Computed values

Q: What does DFT (r2SCAN) give for tetragonal (P42/nmc) ZrO2 with Sc on 3.12% of the cation sites and H on 1.56% of the anion sites (stress-free, one quasi-random Zr31ScO63H cell) (remark: the same calculation in r2SCAN+rVV10 missed its lab check)?
A: The energy referenced to the polar Pca21 structure is 31.0 meV per formula unit.

Q: What does HSE06 on r2SCAN+rVV10 geometries give for t-phase Hf0.5Zr0.5O2 (P42/nmc) doped with 6.25% Sc (cation-site basis) and 3.12% H (anion-site basis) (stress-free, one quasi-random Hf15Zr15Sc2O62H2 cell) (remark: the same calculation in r2SCAN+rVV10 missed its lab check)?
A: The energy referenced to the polar Pca21 structure is 50.7 meV per formula unit.

Q: What does DFT (LDA) give for monoclinic (P21/c) HfO2 with Al on 12.5% of the cation sites and W on 6.25% of the cation sites (stress-free, one quasi-random Hf26Al4W2O64 cell) (remark: not checked against measurements)?
A: The energy referenced to the polar Pca21 structure is -66.7 meV per formula unit.

Q: What does DFT-PBEsol give for Y/V co-doped tetragonal Hf0.5Zr0.5O2 (P42/nmc) with 9.38% Y and 9.38% V on the cation sites (stress-free, one quasi-random Hf13Zr13Y3V3O64 cell) (remark: the same calculation in r2SCAN+rVV10 missed its lab check; the polar phase is strongly distorted)?
A: The energy referenced to the polar Pca21 structure is -25.2 meV per formula unit.

Task: estimate the r2SCAN+rVV10 result for Ti-doped orthorhombic Pbcn Hf0.75Zr0.25O2 with 6.25% of cation sites doped (stress-free, one quasi-random Hf23Zr7Ti2O64 cell) (remark: not checked against measurements).
Answer: energy referenced to the polar Pca21 structure 52.6 meV per formula unit

Task: estimate the r2SCAN+rVV10 result for centrosymmetric orthorhombic (Pbcn) ZrO2 with Ba dopants on 6.25% and Ta dopants on 12.5% of the metal sites (stress-free, one quasi-random Zr26Ta4Ba2O64 cell) (remark: not checked against measurements).
Answer: energy referenced to the polar Pca21 structure 17.1 meV per formula unit

Q: What does DFT (r2SCAN) give for the tetragonal P42/nmc phase of HfO2 in which lanthanum replaces 6.25% of the cations, filling consecutive cation planes normal to the polar phase's b axis one at a time, and 1.56% of the oxygen atoms are removed for charge balance (stress-free, Hf30La2O63 cell) (remark: the same calculation in r2SCAN+rVV10 missed its lab check; the tetragonal cell is distorted, and is tetragonal only on average)?
A: The energy referenced to the polar Pca21 structure is 31.1 meV per formula unit.

Q: What does DFT (r2SCAN) give for monoclinic ZrO2 of space group P21/c doped with Al at a 6.25% cation-site fraction and H at a 3.12% anion-site fraction (stress-free, one quasi-random Zr30Al2O62H2 cell) (remark: not checked against measurements)?
A: The energy referenced to the polar Pca21 structure is -37.1 meV per formula unit.

Q: What does DFT (r2SCAN) give for the tetragonal P42/nmc phase of ZrO2 with 6.25% of its cations replaced by Al, one adjacent cation plane after another along the c axis of the polar phase, and 1.56% of its O atoms removed for charge neutrality (stress-free, Zr30Al2O63 cell) (remark: the same calculation in r2SCAN+rVV10 missed its lab check)?
A: The energy referenced to the polar Pca21 structure is 8.3 meV per formula unit.

Q: What does DFT (LDA) give for P21/c HfO2 with 6.25% of the cations replaced by Ag, charge-balanced by O vacancies at 4.69% site concentration (stress-free, one quasi-random Hf30Ag2O61 cell) (remark: not checked against measurements)?
A: The energy referenced to the polar Pca21 structure is -43.3 meV per formula unit.

Q: What does DFT (r2SCAN) give for Mg/Nb co-doped tetragonal HfO2 (P42/nmc) with 3.12% Mg and 6.25% Nb on the cation sites (stress-free, one quasi-random Hf29Nb2MgO64 cell) (remark: the same calculation in r2SCAN+rVV10 missed its lab check; the tetragonal cell has distorted in this method)?
A: The energy referenced to the polar Pca21 structure is 54.9 meV per formula unit.

Task: estimate the DFT-PBEsol result for P21/c HfO2 with 12.5% of the cations replaced by Al and 6.25% by Mo (stress-free, one quasi-random Hf26Al4Mo2O64 cell) (remark: not checked against measurements).
Answer: energy referenced to the polar Pca21 structure -70.9 meV per formula unit

Task: estimate the DFT (r2SCAN) result for antipolar orthorhombic Pbca ZrO2 with cation fractions of 3.12% barium and 3.12% molybdenum (stress-free, one quasi-random Zr30BaMoO64 cell) (remark: not checked against measurements).
Answer: energy referenced to the polar Pca21 structure -10.6 meV per formula unit

Q: What does DFT (r2SCAN) give for charge-compensated Ho-doped tetragonal ZrO2 (P42/nmc) with Ho on 12.5% of cation sites and vacancies on 3.12% of O sites (stress-free, one quasi-random Zr28Ho4O62 cell) (remark: the same calculation in r2SCAN+rVV10 missed its lab check; a more distorted form of the stress-free polar phase is lower)?
A: The energy referenced to the polar Pca21 structure is -42.6 meV per formula unit.

Task: estimate the DFT (LDA) result for t-phase Hf0.5Zr0.5O2 (P42/nmc) doped with 3.12% Sc (cation-site basis) and 1.56% H (anion-site basis) (stress-free, one quasi-random Zr16Hf15ScO63H cell) (remark: the same calculation in r2SCAN+rVV10 missed its lab check).
Answer: energy referenced to the polar Pca21 structure 36.1 meV per formula unit

Task: estimate the r2SCAN+rVV10 result for monoclinic (P21/c) ZrO2 with Ge on 3.12% of the cation sites and Sn on 3.12% of the cation sites (stress-free, one quasi-random Zr30GeSnO64 cell) (remark: not checked against measurements).
Answer: energy referenced to the polar Pca21 structure -28.5 meV per formula unit